Calculated properties

OSiMe3- and OH-terminated amorphous SiO₂ (2.1 and 2.1 per nm², respectively), F atom (bonded to Mo; one of 6 alike) of intact adsorbed MoF6, coverage = 0.69/nm2
functional: HSE06 ΔSCF on r2SCAN+rVV10 geometries
remark: not checked against measurements; one small patch, and a learned potential made the glass; the surface is metastable, as it has a lower form; at best metastable, as a reacted form is lower; less sure, as electrons probably drifted into a level that the hole pulls down
core-level F 1s binding-energy shift (relative to F bonded to Mo in gaseous MoF6): -2.25 eV

amorphous In-Ga-Zn oxide (In:Ga:Zn = 1:1:2), Zn atom (bonded to 4 O; 3.44 Å from the defect) at an O vacancy holding two H (charge 0; as two H on metals; the missing O was bonded to 2 In and 2 Zn; nearest metals Zn at 1.8 Å, In at 2.2 Å, In at 2.4 Å, Zn at 2.6 Å and Ga at 3.3 Å)
functional: r²SCAN
remark: such values missed their lab check; a learned potential made the glass
quadrupole coupling C_Q of ⁶⁷Zn: 42.2 MHz
field-gradient asymmetry η: 0.16